| Crystal | Symmetry | Case | Functional | Remark | Result |
|---|---|---|---|---|---|
| Al4 Fe1 La1 | Pmma, no. 51 | Al-site Zn (next to 6 Al, 2 Fe and 4 La), 1 out of 16 | r²SCAN+SOC | - | mean density of states in a window of roughly ±0.4 eV centred on EF 0.601 states/eV per atom |
| Ge2 Mn1(100) slab | I4/mcm, no. 140 | thickness t = 11.7 Å | LDA | - | magnetic moment per atom 0.76 μB per atom |
| Co1 Rh1 | I4_1/amd, no. 141 | - | PET-OMat-S (machine-learned potential) | - | mean atomic volume 12.3 Å³/atom |
| Ge1 S6 Sn1 Zn2 | R3, no. 146 | - | PBEsol+D3 | - | hole effective mass (harmonic mean over directions) 0.500 m0 |
| NbMo2ReS8 | Pmm2 | Se substituting for S (next to 1 Mo and 2 Re), 1 in 16 | GFN1-xTB (tight binding) | doubtful: it relaxed to a cell whose proportions differ from the given one's by over 8% | mean density of states in a window of roughly ±0.4 eV centred on EF 0.493 states/eV per atom |
| Cd4 Mg2 Se1 Te5 | Pmm2, no. 25 | neutral vacant Cd site (site 3 of 4), supercell size: 24 atoms, reference: pure elements | optPBE-vdW | doubtful: it includes the strain energy of another functional's geometry | formation energy 2.75 eV |
| Ag2 Ca1 S4 Sn1 | I-42m, no. 121 | - | PBEsol | - | bulk elastic modulus 53 GPa |
| As2 Ca2 Cd1 | Cmc2_1, no. 36 | neutral vacant As site (8-fold site), supercell size: 30 atoms, reference: pure elements | r²SCAN+D3(BJ) | doubtful: it includes the strain energy of another functional's geometry | formation energy 3.39 eV |
| Fe2Co3Ni2 | C2/m | (100) surface, 7.7 Å film | HSE06 | - | mean density of states in a window of roughly ±0.2 eV centred on EF 0.290 states/eV per atom; spin polarization P close to the Fermi level -4.86 %; maximum spin magnetic moment on a single atom 3.384 μ_B |
| Fe1 O2 Pt1(11-20) slab | R-3m, no. 166 | thickness t = 4.2 Å | WC | - | magnetic moment per atom 0.84 μB per atom |
| Al4 Ir1 Pt3 Sr2 | P-4m2, no. 115 | neutral vacant Pt site (4-fold site), 30-atom host supercell | r²SCAN+SOC | - | mean density of states in a window of roughly ±0.4 eV centred on EF 0.429 states/eV per atom |
| Cs2 Hg2 Sn1 Te4(010) slab | C2/m, no. 12 | thickness t = 7.0 Å | PBEsol | - | ionization potential 3.76 eV |
| Ba2 Fe2 O9 Pb1 Sr1 | P-3m1, no. 164 | - | HSE06 | - | theoretical electronic band gap 0.00 eV |
| Cu1 Ir1 Sr1 Zn1 | R3m, no. 160 | - | PBEsol | - | mean atomic volume 20.7 Å³/atom |
| Al5 Co1 Cu1 Ni3 | P4mm, no. 99 | Ni-site Pt (site 1 of 3), 1 out of 12 | SevenNet-l3i5 (machine-learned potential) | - | substitution energy E_sub -0.55 eV |
| Co2 Ge2 Ni1 Pd1(11-20) slab | P3m1, no. 156 | thickness t = 6.0 Å | r²SCAN | doubtful: it includes the strain energy of another functional's geometry | surface formation energy 1.39 J/m² |